We ran r2SCAN+rVV10 on an unsupported (001) thin film of brookite-phase TiO$_2$ with 6 cation layers (indexed on a 9.2 × 5.4 × 5.1 Å cell, with 2 × (O replaced by NH) on each face per 50 Å² cell) (remark: not checked against measurements) and found that its change from the bulk in the spacing between cation layers 1 and 2 (counted from the surface, mean of both faces) is -5.2 %, its change from the bulk in the spacing between cation layers 2 and 3 (counted from the surface, mean of both faces) is 0.7 % and its change from the bulk in the spacing between cation layers 3 and 4 (counted from the surface, mean of both faces) is -0.5 %.
We ran HSE06 on r2SCAN+rVV10 geometries on monolayer ZrSe2 on a polar monolayer of α-In2Se3-type In2S3 (1×1 on 1×1 cells, the polar layer strained to fit, the polar layer's dipole away from ZrSe2, which lies on its sixfold side) (remark: not checked against measurements) and found that its valence band offset (ZrSe2's edge minus the polar layer's) is 1.429 eV, its valence band edge of ZrSe2 relative to the vacuum below the polar layer is -4.516 eV, its conduction band offset (ZrSe2's edge minus the polar layer's) is 0.406 eV and its conduction band edge of ZrSe2 relative to the vacuum below the polar layer is -3.343 eV.